Computed values

| Formula | Space group | Functional | Result | expt. |
|---|---|---|---|---|
| Zr2N2Se | P-3m1 | r²SCAN+rVV10 | calculated smallest direct gap 1.85 eV | - |
| GaCuBr2Cl2 | C2 | HSE06 | calculated smallest direct gap 3.60 eV | - |
| PdNa2Br6 | P-31m | rev-vdW-DF2 | calculated smallest direct gap 0.65 eV | - |
| PdCs2Sb2 | Cmcm | HSE06 | calculated smallest direct gap 1.48 eV | - |
| La7Li4Sb5O24 | R3 | r2SCAN | calculated smallest direct gap 4.37 eV | - |
| layered RhLiO2 | - | r2SCAN | calculated smallest direct gap 1.88 eV | - |
| MoNbKO6 | P1 | HSE06 | calculated smallest direct gap 3.53 eV | - |
| Pb5Sr3TeBr14 | Cm | HSE06+D3 | calculated smallest direct gap 3.09 eV; density ρ 6.11 g/cm3 | - |
| Si3As2PCl3 | P31m | HSE06 | calculated smallest direct gap 3.57 eV | - |
| antifluorite Li2Se | Fm-3m | HSE06 | calculated smallest direct gap 4.41 eV; density ρ 2.89 g/cm3; signed distance to the hull of all other phases (positive above) -326 meV per atom | density 2.83 g/cm³ (fluorite, X-ray) |
| alpha-ReCsO4 | I41/amd | HSE06 | calculated smallest direct gap 5.87 eV | - |
| Na3OCl | Pm-3m | HSE06 | calculated smallest direct gap 3.63 eV | - |
| NaAlF4 | C2 | r2SCAN | calculated smallest direct gap 7.51 eV | - |
| Nb2O5 | Pbam | HSE06 | calculated smallest direct gap 3.18 eV; density ρ 5.17 g/cm3; signed distance to the hull of all other phases (positive above) 51 meV per atom | Nb2O5 (orthorhombic, Pbam): band gap 3.5 eV; Nb2O5 (phase not stated): density 4.47 g/cm³ |
| AuAgO2 | P21/c | HSE06 | calculated smallest direct gap 2.21 eV; density ρ 9.46 g/cm3; signed distance to the hull of all other phases (positive above) -16 meV per atom | - |
| Pb2FeC6N6 | P-3 | HSE06 | calculated smallest direct gap 4.76 eV | - |
| AgTiO4B | P63 | HSE06 | calculated smallest direct gap 4.22 eV | - |
| BS | P-3m1 | HSE06 | calculated smallest direct gap 4.32 eV | - |
| Nb2AgLiO6 | Cc | HSE06 | calculated smallest direct gap 3.28 eV | - |
| RePCl | P21/c | HSE06 | calculated smallest direct gap 1.50 eV | - |
| SnThTl2Te4 | C2/m | HSE06 | calculated smallest direct gap 1.24 eV | - |
| K2Pd(CN)4 | I41/amd | HSE06 | calculated smallest direct gap 5.81 eV; density ρ 2.23 g/cm3; signed distance to the hull of all other phases (positive above) 86 meV per atom | - |
| β-SrBr2 | - | HSE06 | calculated smallest direct gap 5.64 eV | - |
| CuI | Cmcm | HSE06 | calculated smallest direct gap 2.21 eV | CuI (sphalerite, F-43m): band gap 2.95 eV (298 K, direct) |
| CdTlAsTe3 | R3m | HSE06 | calculated smallest direct gap 0.94 eV | - |
| NbTaRb2O6 | Ima2 | HSE06 | calculated smallest direct gap 4.93 eV | - |
| SnHfTe4 | Cmc21 | HSE06+D3 | calculated smallest direct gap 0.45 eV; density ρ 7.71 g/cm3; signed distance to the hull of all other phases (positive above) 26 meV per atom | - |
| AlNaSe2 | I-42d | HSE06 | calculated smallest direct gap 3.67 eV | - |
| TaBO4 | I41/a | HSE06 | calculated smallest direct gap 4.91 eV | - |
| CrInRb2I6 | P-1 | HSE06 | calculated smallest direct gap 1.00 eV | - |
| Ba3NaS3Br | R3m | HSE06 | calculated smallest direct gap 3.18 eV | - |
| WTaNaO6 | R3 | HSE06 | calculated smallest direct gap 3.55 eV | - |